LAK gives rhombohedral Sn2TiSiO6 [R3] (keeping the Sn2HfSiO6 lattice) a theoretical band-gap energy of 1.49 eV.
BLYP gives tetragonal strontium gold arsenide (SrAu2As2) [I4/mmm] (keeping the SrPd2As2 lattice) a theoretical band-gap energy of 0.00 eV.
HSEsol predicts that orthorhombic TiAu5 intermetallic [Cmmm] (pressure: 5 GPa) has a theoretical band-gap energy of 0.00 eV.
N12 predicts that monoclinic titanium carbide (Ti6C5) [C2/m] has a theoretical band-gap energy of 0.00 eV.
HSE predicts that orthorhombic AuPd3 intermetallic [Pmm2] has a theoretical band-gap energy of 0.00 eV.
HSE gives trigonal magnesium zinc selenide (MgZnSe2) [P3m1] (uniaxial [0001] strain of -2%) a theoretical band-gap energy of 2.72 eV.
HSE06+D3 predicts that monoclinic HfZr2Se5S [Cm] has a theoretical band-gap energy of 1.16 eV.
HSEsol gives orthorhombic zinc metagermanate [Amm2] (+3% [010] uniaxial strain, lateral dimensions fixed) a theoretical band-gap energy of 3.12 eV.